r2SCAN+rVV10 run on amorphous SiO2 with 4.1 OH per nm², band of the twist of CH2 bonded to two C (one mode per cell) at the reacting site after the step O-H* + O-Si(nPr)Cl2* → (O)2Si(nPr)Cl* + HCl (earlier: Si(nPr)Cl3 binds at O-H and loses Cl as HCl), 1.5 nm² cell (remark: such values missed their lab check in r2SCAN+rVV10; one small patch, and a learned potential made the glass; the product may have lower forms) finished: harmonic wavenumber = 1344 cm-1, harmonic wavenumber with D in place of H = 982 cm-1